tetragonal vanadium antimonate (space group I4_1md, No. 109) by r2SCAN+U → magnetic moment 0.3 μB/atom
triclinic CuMo2O7 (space group P-1, No. 2) by DFT-r2SCAN → magnetic moment 0.0 μB/atom